Computed values

Compound & Space group & Case & Functional & Remark & Result \\
\hline
gaseous MnCp(CO)(PH3) & - & name: carbonyl(cyclopentadienyl)(phosphine)manganese & ωB97X-D3(BJ) & a ground state's spin is unsure & shortest Mn-C distance (center to ligand) 1.790 Å; longest Mn-C distance (center to ligand) 2.202 Å; Mn-P distance 2.265 Å; C-Mn-Cp angle 128 degrees; C-Mn-P angle 98 degrees; Cp-Mn-P angle 135 degrees \\
(0001)-oriented beta-Si₃N₄ with surface concentrations of 6.0 NH₂/nm2 and 6.0 NH/nm2 & - & reaction N-H* + GeMe4 → N-GeMe3* + CH4 (first ligand exchange), 1.50 nm² supercell & HSE06-D3(BJ)//r²SCAN+rVV10 & r2SCAN+rVV10 missed its lab check on barriers & activation barrier (from the adsorbed state) 2.48 eV; transition-state energy (relative to the separated reactants) 1.99 eV; reverse barrier (from the adsorbed products) 2.84 eV; overall barrier (largest rise from any state to a later one, desorption included) 2.48 eV \\
clean NiAl(110) surface & - & ordered monolayer of the carboxylic acid C3H6O2 (R-COOH → RCOO* + ½ H2, R = ethyl), molecular coverage 3.46 nm⁻², 2 per periodic cell & optB88-vdW on rev-vdW-DF2 geometries & this kind of calculation missed its lab check; such changes were mostly too negative; noisy by about 0.05 eV & change in work function on coating -1.69 eV \\
Ge(100)-(2×1), with one OH and one H on each dimer, and every OH on the same side of the row & - & F atom (bonded to Ge of the surface; F-surface Ge 1.74 Å) of reacted ClF3 (split into ClF (with no bond to the surface) and 2 × F (on Ge)), coverage 0.78 per nm² & r²SCAN+rVV10 & other products may be lower & height above the adsorbate-free surface's top heavy atom 0.1 Å \\
gas-phase reaction ReF₆ + H₂O₂ → Re(OOH)F₅ + HF & - & - & transition-state theory with Eckart tunneling on CCSD(T)//ωB97X-D3(BJ) & the same calculation in ωB97M-V missed its lab check on rates; strong spin-orbit coupling is left out; its basis overbinds saddles with such heavy atoms, so the barrier is probably too low & log10 of the rate constant in cm³ molecule⁻¹ s⁻¹ (100 °C, high-pressure limit) -21.9; log10 of the rate constant in cm³ molecule⁻¹ s⁻¹ (200 °C, high-pressure limit) -20.3; log10 of the rate constant in cm³ molecule⁻¹ s⁻¹ (300 °C, high-pressure limit) -19.2; log10 of the rate constant in cm³ molecule⁻¹ s⁻¹ (400 °C, high-pressure limit) -18.4 \\
atomic P on the Ru(10-11) surface & - & 1.5 P atoms/nm², most stable site & rev-vdW-DF2 & - & largest displacement of a host atom 0.08 Å; strain energy of the host lattice 0.14 eV \\
zincite (ZnO) & - & Pb-for-Zn substitution (Pb_Zn), N↑ − N↓ equivalent to 1 μB at q = +1 and 0 μB at q = 0 & hybrid DFT (HSE06) & such values missed their lab check & emission width at 0 K (hole capture at charge 0) 0.43 eV \\
2×1-reconstructed (100) face of silicon with one hydrogen atom chemisorbed on every dimer atom & - & band of the N-C stretch of CH2 bonded to C and N (mixed with the C-C stretch of CH3 bonded to C; the lower in wavenumber of 2 such; one mode per cell) at the reacting site after the step Si-H* + Hf(NEt2)4 → Si-Hf(NEt2)3* + HNEt2, cell area 1.2 nm² & r²SCAN+rVV10 & the product may have lower forms & harmonic wavenumber 873 cm-1; harmonic wavenumber with D in place of H 732 cm-1 \\
HfSiO₄ & I4₁/amd & B–P defect pair (B_Si–P_Si), charge +1, spin 1/2, about Cs symmetry, nucleus: P with 4 O at 1.54 Å, part of the defect, 5.03 Å from the atom with the most spin & hybrid DFT (HSE06) & - & net spin on the atom (in its Voronoi cell) 0.000 electrons \\
hydroxylated monoclinic HfO₂ (1̄11) facet with 2.3 terminal OH and 2.3 μ-OH groups per nm² & - & Cl atom (bonded to Ta, and to Hf of the surface; Cl-Ta 2.48 Å, Cl-surface Hf 2.62 Å) of intact adsorbed TaCl5, 0.76 nm⁻² coverage & HSE06 ΔSCF on r²SCAN+rVV10 geometries & not checked against measurements; a bond of the surface opens & core-level Cl 2p3/2 binding-energy shift (relative to Cl bonded to Ta in gaseous TaCl5, a mean over 5 such atoms) -1.72 eV \\
shorted capacitor of tetragonal (P4mm) BaTiO₃ (001) on SrO-ended SrRuO₃(001) and under SrO-ended SrVO₃(001) & - & 17 cation planes thick, ending in TiO2, cubic perovskite SrRuO3 and cubic perovskite SrVO3 strained to fit the film, abrupt single-domain model, polarized away from the top interface & RPBE on r²SCAN+rVV10 geometries & the same calculation in HSE06 missed its lab check; sensitive to spin; a band edge is near the Fermi level in r2SCAN+rVV10, so carriers may spill into the film & electron barrier (interface that the polarization points away from) 0.45 eV; electron barrier (interface that the polarization points toward) 0.06 eV; hole barrier (interface that the polarization points away from) 1.45 eV; hole barrier (interface that the polarization points toward) 1.84 eV \\
gaseous CuCp(C2H4) & - & name: (cyclopentadienyl)(ethylene)copper & G0W0@ωB97X-D3(BJ)//ωB97X-D3(BJ) & not checked against measurements & binding energy of occupied level 13 (counted from the highest, with levels of like energy grouped) 17.0 eV; binding energy of occupied level 14 (counted from the highest, with levels of like energy grouped) 17.4 eV; binding energy of occupied level 15 (counted from the highest, with levels of like energy grouped) 20.0 eV; binding energy of occupied level 16 (counted from the highest, with levels of like energy grouped) 21.9 eV; binding energy of occupied level 17 (counted from the highest, with levels of like energy grouped) 25.0 eV; binding energy of occupied level 18 (counted from the highest, with levels of like energy grouped) 26.4 eV \\
pre-reactive complex for the protonolysis reaction RuO(OH)F₃ + H₂O → RuO(OH)₂F₂ + HF in the gas phase & - & S = 0 & PBE0-D3(BJ)//ωB97X-D3(BJ) (ωB97X-V for some structures) & not checked against measurements & enthalpy at 298 K relative to the separated reactants -33.9 kJ/mol \\
the reactant complex of the gas-phase ligand exchange MoHCp(CO)3 + AlCl3 → MoCpCl(CO)3 + AlHCl2 & - & singlet & PW6B95-D3(BJ)//ωB97X-D3(BJ) & not checked against measurements & enthalpy at 298 K relative to the separated reactants -76.2 kJ/mol \\
Y-doped polar orthorhombic HfO₂ (Pca2₁) with Y on 6.25% of cation sites and charge-compensating vacancies on 1.56% of O sites & - & (001) film, equibiaxial strain +2%, one SQS realization (Hf₃₀Y₂O₆₃), lowest unconstrained path found for polarization switching in 32 f.u. & HSE06 on r²SCAN+rVV10 geometries & the saddle is unconfirmed & calculated band gap (at the transition state) 5.18 eV \\
hydroxylated anatase TiO2(001), with 4.7 terminal OH per nm² & - & O atom (in C6H18N3O3Ti; bonded to H and O; donating an H bond to O) of the adsorbed product of the step O-Ti(NMe2)3* + O3 → O-Ti(NMe2)2(NMeCH2-OOOH)* (earlier: Ti(NMe2)4 binds at O-H and loses NMe2 as HNMe2), coverage 0.78 per nm² & r²SCAN ΔSCF on r²SCAN+rVV10 geometries & its lab check passed, but had no case like this; the real surface's full reconstruction is left out; the product may have lower forms & initial-state part of the O 1s shift (relative to the substrate's own line) 1.72 eV \\
a-Al₂O₃ surface, F surface density 7.2 nm⁻² & - & ligand transfer F* + Al(C2H5)3 → C2H5* + AlF(C2H5)2, which hands C2H5 to a top Al atom (originally bonded to 2 O and 2 F), 1.11 nm² surface cell & ωB97M-V//r²SCAN+rVV10 & not checked against measurements; one patch of a glass that a learned potential made; the surface is metastable, as it has a lower form & adsorption energy before reaction (negative if bound) -1.78 eV; reaction energy (from the separated reactants to the separated products) -0.33 eV; reaction energy (from the separated reactants to the adsorbed products, before desorption) -1.37 eV; desorption energy of the gaseous product 1.04 eV \\
gas-phase abstraction Ti(CH3CH(CH3)O)4 + OH → Ti(CH3CH(CH2)O)(CH3CH(CH3)O)3 + H2O & - & - & ωB97X-D3(BJ) & - & reaction entropy at 298 K and 1 bar 13.9 J/(mol K); zero-point contribution to the reaction enthalpy -5.4 kJ/mol \\
Si-terminated HfSi(210) (lattice constants b < c < a) with adsorbed CH₂CHCHC & - & - & r²SCAN+rVV10//rev-vdW-DF2 & the same calculation in rev-vdW-DF2 missed its lab check & formation energy (against CH4(g) and H2(g)) 4.39 eV \\
O vacancy with added NH near the interface of amorphous HfO₂ on amorphous InGa₃Zn₂O₈ & - & 0.7 Å into the a-InGa₃Zn₂O₈ from interface 1 & DFT (r2SCAN) & one site in one model; shallow levels aren't counted; the passivant doesn't stay bonded at the defect; the defect moves or rebonds away from this site; includes a wider rearrangement of the stack; a more oxidized form may be more stable & stable charge with the Fermi level at the VBM of amorphous InGa3Zn2O8 6 e \\
Ta & Im3̄m & Sb randomly substituted for Ta, N_defects/N_sites = 12.0/100 & DFT (PBEsol) & - & typical distance from Sb to the nearest Sb 3.35 Å; typical distance from Sb to the nearest Ta 2.82 Å; typical distance from Ta to the nearest Ta 2.79 Å \\
amorphous In-Zn oxide (In:Zn = 1:2) & - & 16 O atoms (those within 4 Å of the defect) at an O vacancy holding two H (charge 0; as two H on metals; the missing O was bonded to 2 In and 1 Zn; nearest metals Zn at 1.8 Å, In at 1.9 Å, In at 2.4 Å, In at 3.1 Å and Zn at 3.6 Å) & DFT (r2SCAN) & not checked against measurements; a learned potential made the glass & mean initial-state O 1s binding-energy shift (relative to the same atoms without the defect) 0.08 eV \\
amorphous SiO₂ (OSiMe3: 2.1 nm⁻², OH: 2.1 nm⁻²) & - & C atom (in C7H6O; bonded to H, O and C, and to C of the surface) of reacted benzaldehyde (turned into C8H9O (with CH3 from the slab, on Si)), 0.69 nm⁻² coverage & r²SCAN ΔSCF on r²SCAN+rVV10 geometries & not checked against measurements; one small patch, and a learned potential made the glass; the surface is metastable, as it has a lower form; other products may be lower & core-level C 1s binding-energy shift (relative to C bonded to H, O and C in gaseous benzaldehyde) -1.58 eV; initial-state part of the C 1s shift (relative to C bonded to H, O and C in gaseous benzaldehyde) -0.69 eV; final-state (screening) part of the C 1s shift (relative to C bonded to H, O and C in gaseous benzaldehyde) -0.89 eV \\
V_O near the Al₂O₃/GaAs(001) interface (As-terminated GaAs) & - & 2.2 Å into the amorphous Al2O3 from interface 1, the upper As-terminated (001) face of GaAs against Al2O3, total charge +1, reaction: H in the O vacancy → the vacancy + H on a nearby anion & HISS + transition-state theory with a kT/h prefactor & one path at one site in one model; an end point may not be fully relaxed; more than one step, with one saddle converged; not checked against measurements & log10 of the zero-point-corrected forward rate per second (at 125 °C) -14.7; log10 of the zero-point-corrected forward rate per second (at 400 °C) -3.2; log10 of the zero-point-corrected reverse rate per second (at 125 °C) 8.9; log10 of the zero-point-corrected reverse rate per second (at 400 °C) 10.8 \\